DFT results

crystal; space group; system; method; remark; result
Pt2Ag3NiIr; No. 8; constrained to the IrNiCu2Ag3 lattice; HSE; doubtful: the cell isn't fully relaxed; computed energy band gap 0.00 eV
AlPd2Y3; No. 123; -; SevenNet-0 (machine-learned potential); -; "c44 18.73 GPa; Poisson's ratio νH in the Hill approximation 0.390; isotropic aggregate VP 4.025 km/s; aggregate shear-wave velocity VS 1.712 km/s; elastic-constant Debye temperature TD 204.2 K"
C8H32N4O16P4; No. 82; -; r2SCAN+D3(BJ); without LO-TO splitting; highest phonon wavenumber at q = 0 (without LO–TO splitting) 3385 cm^-1
ZnSnSb2; I-42d; -1.5% uniaxial strain along [100]; BEEF-vdW; -; "ΔE vs. the undeformed cell 0.862 meV per atom; uniaxial normal stress (compression negative) -0.540 GPa"